DFT results

We ran DD-r2SCANH with spin-orbit coupling on barium cadmium tantalate in No. 164 and found that its computed band gap is 5.86 eV. We ran G0W0 with the Bethe-Salpeter equation (from r2SCAN) on AuO6Sr2Ta in No. 11 and found that its computed optical gap by G0W0 and the Bethe-Salpeter equation is 1.89 eV, its energy of the lowest direct exciton by G0W0 and the Bethe-Salpeter equation is 1.89 eV and its computed binding energy of the exciton that the optical gap counts is 0.78 eV. When O4Y2 in No. 12 is calculated with DFT (r2SCAN), the computed least direct gap is 4.61 eV and the computed band gap with spin-orbit coupling is 4.37 eV. When Br6IrMg in No. 5 is calculated with DFT (r2SCAN), the density is 5.04 g/cm³, the energy above competing phases is 22 meV/atom and the cohesive energy is 2.93 eV/atom. We ran DFT (PBEsol) on Ca4InO5 in No. 87 (wavelength: 633, thickness: 10) and found that its redness a* is -1, its yellowness b* is -7, its chroma C* is 7, its share of sunlight that a flat surface absorbs is 75 %, its transmittance of daylight through a film 10 nm thick is 94 % and its width of the hyperbolic range of photon energy is 1.32 eV. When B4NbZr in No. 191 is calculated with r2SCAN with the coupling to phonons, the Sommerfeld coefficient γ in r2SCAN, with any correction for spin-orbit coupling is 4.34 mJ/(mol K²). We ran DFT (r2SCAN) on sulvanite-type copper vanadium selenide (temperature: 600, carriers: electrons, doping: 19) and found that its ratio of the best axis's peak power factor with electrons at 600 K by AMSET to the worst axis's at that doping is 1.0, its peak figure of merit with electrons at 600 K for an assumed lattice is 0.63, its electrons' deformation potential is 1.7 eV and its electronic permittivity, as AMSET was given it is 8.0. When defect chalcopyrite cadmium gallium selenide is calculated with phonons at Γ and the response to a field (r2SCAN+rVV10), the static permittivity, as AMSET was given it is 9.8 and the polar phonon's effective energy is 25 meV. When Nb2O6Sc in No. 14 is calculated with r2SCAN+rVV10, the density is 5.11 g/cm³, the energy above competing phases is 48 meV/atom, the cohesive energy is 7.02 eV/atom and the states at Fermi level is 0.33 per eV per atom. We ran DFT (r2SCAN) on the (311) surface plane of IrSm4Tl in No. 216 and found that its surface energy is 1.10 J/m². We ran DFT (r2SCAN) on BaIn2 in No. 74 and found that its density is 6.23 g/cm³, its energy above competing phases is -74 meV/atom, its cohesive energy is 2.93 eV/atom and its states at Fermi level is 0.19 per eV per atom. We ran optB86b-vdW on Y3Ge2 in P4/mbm and found that its density is 5.70 g/cm³, its energy above competing phases is 60 meV/atom and its states at Fermi level is 0.92 per eV per atom.